Simulation summary

the gas-phase ligand exchange Rh(C2H4)2(acac) + GeH4 → RhH(C2H4)2 + GeH3OC(CH3)(CHC(CH3)(O)) (acac: acetylacetonate) was studied in PW6B95-D3(BJ)//ωB97X-D3(BJ) (remark: not checked against measurements; a far lower saddle may exist), where its transition-state enthalpy at 298 K (relative to the separated reactants, singlet path, step 1 of 2) equals 39.0 kJ/mol. the gas-phase ligand exchange MoO2(CH3)Cl + Al(CH3)3 → MoO2(CH3)2 + Al(CH3)2Cl was studied in r2SCAN-D4//ωB97X-D3(BJ) (remark: not checked against measurements; the saddle lies below the separated products; part of the path wasn't followed, so the barrier may be higher), where its transition-state enthalpy at 298 K (relative to the separated reactants, singlet path) equals -41.6 kJ/mol. the gas-phase reaction Ru(cyclo[CHCHCHCHN])(EtCp) + SiH(OSiH3)3 → RuH(cyclo[CHCHCHCHN]) + Si(OSiH3)3(cyclo[C(CH2CH3)CHCHCHCH]) (second reactant: a molecular model of a hydride; surface modeled: silica) was studied in ωB97M-V//ωB97X-D3(BJ) (remark: not checked against measurements), where its transition-state enthalpy at 298 K (relative to the separated reactants, singlet path, step 1 of 2) equals 79.9 kJ/mol. Within r2SCAN-D4//ωB97X-D3(BJ), the gas-phase ligand exchange SiH2I2 + TiCl4 → SiHClI2 + TiHCl3 (remark: not checked against measurements; part of the path wasn't followed, so the barrier may be higher) is found to have a transition-state enthalpy at 298 K (relative to the separated reactants, singlet path) of 101.1 kJ/mol.